Simulation summary

[r2SCAN] CaNi2Ga (R-3m): elastic constant (C11) = 169 GPa, elastic constant (C12) = 59.2 GPa, elastic constant (C13) = 67.2 GPa, elastic constant (C33) = 200 GPa, elastic constant (C44) = 45.1 GPa, elastic constant (C14) = 5.7 GPa